First-principles data

* Sc₅Si₂Te(001) surface (I4/mcm, #140), top layer a half-occupied layer of Te, then 2 Sc: r2SCAN mean of the two principal surface stresses (tension positive) 0.8 N/m
* HfFeSi(001) surface (Pnma, #62), top layer Hf, then Si: r2SCAN mean of the two principal surface stresses (tension positive) 3.2 N/m
* Zr₃Ta₃N(100) surface (Fd3̄m, #227), top layer a half-occupied layer of Ta₂N₂, then 2 Ta: r2SCAN mean of the two principal surface stresses (tension positive) 0.4 N/m
* Pd₃B(101̄0) surface (P6₃22, #182), top layer a half-occupied layer of Pd, then Pd₂B: r2SCAN mean of the two principal surface stresses (tension positive) 1.3 N/m
* zirconium monosulfide(110) surface (P4/nmm, #129), top layer ZrS, then ZrS: r2SCAN mean of the two principal surface stresses (tension positive) 2.9 N/m
* barium titanium oxide(112̄0) surface (P6₃/mmc, #194), top layer a half-occupied layer of O, then O: r2SCAN mean of the two principal surface stresses (tension positive) -0.5 N/m
* Cd₂GeAs₄(101) surface (Pnma, #62), top layer 2 Cd, then As: r2SCAN mean of the two principal surface stresses (tension positive) 0.4 N/m
* GdFe₄Al₈(110) surface (I4/mmm, #139), top layer a half-occupied layer of Fe, then 2 Al: r2SCAN mean of the two principal surface stresses (tension positive) 0.6 N/m
* ZrAuIn(110) surface (F4̄3m, #216), top layer ZrAuIn, then ZrAuIn: r2SCAN mean of the two principal surface stresses (tension positive) 0.4 N/m
* Mg₄Ag₃(101) surface (I4/mmm, #139), top layer a half-occupied layer of Ag, then Ag and Mg: r2SCAN mean of the two principal surface stresses (tension positive) 1.1 N/m
* AuSnAs(100) surface (C2, #5), top layer As, then Sn: r2SCAN+rVV10 mean of the two principal surface stresses (tension positive) 0.3 N/m
* ScTi₂Ga₄(101) surface (I4/mmm, #139), top layer 2 Ga, then Ti: r2SCAN mean of the two principal surface stresses (tension positive) 1.5 N/m